Calculated properties

[DFT (r2SCAN)] garnet-type Ca3In2Ge3O12: bulk modulus B = 130 GPa